[G₀W₀@r²SCAN] Cd₄BeTe₅ (space group I4̄): one-shot GW band gap = 2.22 eV
[DFT-r2SCAN] YPdAg(010) surface (space group Cmcm): work function φ = 3.93 eV
[DFT-r2SCAN] Nd₃Te₂ (space group Pnma): meta-GGA (r2SCAN) adsorption energy for *H = -1.208 eV, ΔE_CO* (r2SCAN) = -3.17 eV, atomic hydrogen adsorption energy minus CO adsorption energy from the r²SCAN meta-GGA = 1.96 eV
[r²SCAN+rVV10] Cd2Si2AsP3 (space group P-4), neutral Cd vacancy: change in total supercell magnetisation on introducing a vacancy = 1.9 μB
[DFT-HSE06] Ag₂HgGeTe₄ (space group I4̄): calculated direct gap Eg^dir = 0.54 eV, calculated SOC-corrected band gap = 0.27 eV
[DFT-r2SCAN] Ti₆O₂N(0001) surface (space group P3̄1m): surface energy γ = 2.06 J/m2
[HSE06 with spin-orbit coupling where it matters, over all directions] HgSiN₂ (space group Pna2₁): electron effective mass = 0.33 mₑ
[r²SCAN+rVV10, against HSE06's band edges] cristobalite-like germanium diselenide (space group I4̄2d), hydrogen interstitial: distance of the deepest charge transition level from the closer band edge = 0.94 eV, donor depth below Ec = 0.94 eV, energy of the defect's acceptor level (E_VBM = 0) = 1.43 eV, H⁺ interstitial formation energy at the valence band edge = 0.34 eV
[r²SCAN+rVV10] MgCd3S4 (space group Pmn21), (110) surface: surface energy γ = 0.57 J/m2
[RPBE] Fe₂Co₃Ge(101̄4) surface (space group P3̄m1): ΔE_COOH* (RPBE) = -0.75 eV, ΔE_HCOO* (RPBE) = -1.29 eV, ΔE_COOH* − ΔE_HCOO* calculated with RPBE = 0.537 eV
[r²SCAN+rVV10] BaTl₈ (space group I4/mmm): theoretical density = 10.91 g cm⁻³, signed distance to the hull of all other phases (positive above) = 10 meV atom⁻¹, E_coh = 2.51 eV/atom, electronic DOS g(EF) = 0.49 per eV per atom
[r²SCAN+rVV10] ZnAlSiSb₃ (space group Cm): calculated band-gap energy = 0.10 eV